Calculated properties

Q: What does r²SCAN+U and HSE06 give for erbium ferroborate (R32, No. 155)?
A: The highest polar LO phonon frequency is 1428 cm^-1.

Task: estimate the r2SCAN meta-GGA result for BiB$_{2}$O$_{4}$(OH) (P3$_{1}$, No. 144).
Answer: highest polar LO phonon frequency 3577 cm^-1

Q: What does r²SCAN+U and HSE06 give for LiVO2 (C2/m)?
A: The highest polar LO phonon frequency is 718 cm^-1.

Task: estimate the r2SCAN meta-GGA result for Ba2La3Si3O12F (P63/m).
Answer: highest polar LO phonon frequency 984 cm^-1

Q: What does r²SCAN and r²SCAN+rVV10 give for BSe (P-3m1)?
A: The highest polar LO phonon frequency is 606 cm^-1.

Q: What does r2SCAN meta-GGA give for Pr(HF)(BF$_{4}$)$_{2}$F (P2$_{1}$/m, No. 11)?
A: The highest polar LO phonon frequency is 3342 cm^-1.

Q: What does r2SCAN meta-GGA give for potassium ethanedioate (Pbam, No. 55)?
A: The highest polar LO phonon frequency is 1724 cm^-1.

Q: What does r2SCAN meta-GGA give for SrLaTa2O3N3 (P1)?
A: The highest polar LO phonon frequency is 964 cm^-1.

Q: What does r²SCAN+U and HSE06 give for NiAu$_{2}$InO$_{6}$ (C2/c, No. 15)?
A: The highest polar LO phonon frequency is 767 cm^-1.

Task: estimate the r2SCAN meta-GGA result for Ca$_{6}$SeS$_{5}$ (C2/m, No. 12).
Answer: highest polar LO phonon frequency 339 cm^-1

Task: estimate the r²SCAN+rVV10 and HSE06 result for EuIBr (Pnma, No. 62).
Answer: highest polar LO phonon frequency 153 cm^-1

Task: estimate the r²SCAN and r²SCAN+rVV10 result for dipotassium trisulfide (Cmc2$_{1}$, No. 36).
Answer: highest polar LO phonon frequency 468 cm^-1

Task: estimate the r2SCAN meta-GGA result for SrCaSi$_{2}$P$_{4}$ (I-4, No. 82).
Answer: highest polar LO phonon frequency 534 cm^-1

Task: estimate the r²SCAN and r²SCAN+rVV10 result for TaSbF$_{10}$ (P-1, No. 2).
Answer: highest polar LO phonon frequency 773 cm^-1

Q: What does r2SCAN meta-GGA give for sulvanite-type copper tantalum sulfide?
A: The highest polar LO phonon frequency is 422 cm^-1.

Q: What does r²SCAN and r²SCAN+rVV10 give for CsCp (Pnma, No. 62)?
A: The highest polar LO phonon frequency is 3215 cm^-1.